| compound | symmetry | case | theory | result |
|---|---|---|---|---|
| ordered Sn0.5Ge0.5Bi2Se4 | No. 160 | - | DFT (PBEsol) | formation energy per atom -0.3 eV atom⁻¹ |
| YHf2Co3 | No. 123 | - | DFT (PBEsol) | formation energy per atom -0.3 eV atom⁻¹ |
| XeF4 (xenon tetrafluoride) | No. 87 | under 8 GPa | PBEsol+D3(BJ) | mean atomic volume 12 Å³ per atom |
| Pb6SnS3Se4 | No. 8 | - | DFT (PBEsol) | formation energy per atom -0.5 eV atom⁻¹ |
| CsBrF6 (cesium hexafluorobromate) | No. 166 | uniaxial strain ∥ [0001]: -3% | hybrid DFT (HSE06) | calculated energy band gap 5.2 eV |
| ordered Zr0.5Ti0.5S3 | No. 2 | - | HISS | calculated energy band gap 1.9 eV |
| U2SbN2 | P-3m1 | - | DFT (r2SCAN) | minimum optical phonon frequency ω_min at the Γ point (imaginary modes negative) 101.1 1/cm |
| BeMnS2 | No. 122 | - | DFT (r2SCAN) | energy at which optical absorption first reaches 10 per micrometre 3.070 eV; optical reflectance for 589 nm light 20.01 %; refractive index at 589 nm 2.619; optical extinction coefficient at a wavelength of 589 nm 0.000; refractive index at 193 nm 2.374; optical extinction coefficient at a wavelength of 193 nm 1.300 |